Simulation summary

Task: estimate the PBEsol ΔSCF on r²SCAN+rVV10 geometries result for a surface Mo atom (bonded to 10 Mo, and to 2 O of the adsorbate; 0.1 Å above the adsorbate-free surface's top heavy atom) beside intact adsorbed hexafluoroacetylacetone (enol) on adsorbate-free Mo(110) (surface concentration Γ = 0.89 nm⁻²) (remark: its lab check passed, but had no case like this).
Answer: Mo 3d5/2 core-electron binding energy (CEBE) from E$_{F}$ on a scale anchored to one measured line 228.01 eV and Mo 3d5/2 chemical shift referenced to the substrate's own Mo 3d5/2 line 0.11 eV